First-principles data

* the reaction Ru(chd)(CO)3* → Ru(chd)(CO)2* + CO* on Ru(10-15) precovered with 5.9 NH per nm², 1.69 nm² cell, chd: 1,3-cyclohexadiene: optB88-vdW//rev-vdW-DF2 (remark: the same calculation in rev-vdW-DF2 missed its lab check on clean surfaces' barriers; the layer rearranges into a higher form than its reference, and a lower one may exist; the search may have missed a lower arrangement of the layer) energy of the transition state relative to the gas-phase reactant -2.53 eV
* reaction Mo(CH2CHCH2)Cp(CO)2* → Mo(CH2CHCH2)Cp(CO)* + CO* on Mo(321) precovered with 6.6 CO per nm², 1.67 nm² of surface per periodic cell: optB88-vdW//rev-vdW-DF2 (remark: the same calculation in rev-vdW-DF2 missed its lab check on clean surfaces' barriers; the saddle has no imaginary mode on a rigid slab; any barrier to entering the layer is left out; the saddle is mainly another motion than the bond's breaking) energy of the transition state relative to the gas-phase reactant -3.36 eV
* reaction Ni(tmeda)Cl2* → Ni(tmeda)Cl* + Cl* on Al/Ni-terminated NiAl(110) precovered with 3.0 CH3CH(CH2)CH3 per nm², 1.64 nm² cell, tmeda: tetramethylethylenediamine: rev-vdW-DF2 (remark: this method missed its lab check on clean surfaces' barriers; the barrier may be far too high, as the path may not begin at the reactant's lowest pose; any barrier to entering the layer is left out) energy of the transition state relative to the gas-phase reactant -0.80 eV
* reaction Rh(EtCp)(chd)* → Rh(chd)* + (EtCp)* on Rh(111) precovered with 1.3 (EtCp) per nm², 1.57 nm² cell, chd: 1,3-cyclohexadiene: optB88-vdW//rev-vdW-DF2 (remark: the same calculation in rev-vdW-DF2 missed its lab check on clean surfaces' barriers; the path may rise further; any barrier to entering the layer is left out; only an estimate, as no saddle converged) energy of the transition state relative to the gas-phase reactant -0.77 eV
* reaction Ni(CH2CHCH2)(Cp)* → Ni(CH2CHCH2)* + (Cp)* on Ni-terminated δ-Ni2Si(100) (axes b < a < c) precovered with 13.4 Si per nm², 1.05 nm² of surface per periodic cell: rev-vdW-DF2 (remark: this method missed its lab check on clean surfaces' barriers; DFT didn't follow the whole path) energy of the transition state relative to the gas-phase reactant -1.79 eV
* elementary step CH3OH* ⟶ CH3O* + H* on an Ir(111) surface precovered with hexafluoroacetylacetonate at 1.9 nm⁻², 1.61 nm² cell, hfac: hexafluoroacetylacetonate: rev-vdW-DF2 (remark: this method missed its lab check on clean surfaces' barriers; the barrier may be too high, as the path starts above the reactants' lowest state; any barrier to entering the layer is left out) energy of the transition state relative to the gas-phase reactant 0.11 eV
* dissociation of adsorbed MoO2Br2 into adsorbed MoO2Br and Br on I-covered, Si-terminated tetragonal MoSi2(112) (5.6 I nm⁻²), 1.24 nm² of surface per periodic cell: RPBE//rev-vdW-DF2 (remark: the surface itself rearranges; the layer rearranges into a higher form than its reference, and a lower one may exist; the search may have missed a lower arrangement of the layer) energy of the transition state relative to the gas-phase reactant 1.68 eV, energy of the transition state less that on the clean surface, both relative to the gas 3.00 eV
* cleavage of AlCl3* into AlCl2* and Cl* on the (111) face of Al/Sc-terminated Al3Sc predosed with 2.5 acac per square nanometre, 2.03 nm² cell, acac: acetylacetonate: r²SCAN+rVV10//rev-vdW-DF2 (remark: the same calculation in rev-vdW-DF2 missed its lab check on clean surfaces' barriers; the barrier may be too high, as the path starts above the reactants' lowest state) energy of the transition state relative to the gas-phase reactant -1.09 eV
* reaction Ni(EtCp)2* → Ni(cyclo[C(CHCH3)CHCHCHCH])(EtCp)* + H* on Ni/Si-terminated NiSi(111) precovered with 5.2 Cl per nm², 1.54 nm² of surface per periodic cell: rev-vdW-DF2 (remark: this method missed its lab check on clean surfaces' barriers; the layer rearranges into a higher form than its reference, and a lower one may exist; the search may have missed a lower arrangement of the layer; any barrier to entering the layer is left out) energy of the transition state relative to the gas-phase reactant -0.58 eV
* elementary step Zn(C2H5)(acac)* ⟶ C2H5* + Zn(acac)* on a Co(0001) slab, acac: acetylacetonate: rev-vdW-DF2 (remark: this method missed its lab check) energy of the transition state relative to the gas-phase reactant -1.41 eV
* reaction Al(CH3)3* → Al(CH3)2* + CH3* on Al-terminated γ-TiAl(110) precovered with 17.5 F per nm², 1.37 nm² of surface per periodic cell: RPBE//rev-vdW-DF2 (remark: the layer has a lower arrangement that the search missed; the barrier may be too high, as the path starts above the reactants' lowest state; the surface itself rearranges; the search may have missed a lower arrangement of the layer; may include a further rebuilding of the surface; any barrier to entering the layer is left out) energy of the transition state relative to the gas-phase reactant 0.66 eV